Sn1 Te5 (P2/m, monoclinic) by optB86b-vdW -> volume 32.2 Å³/atom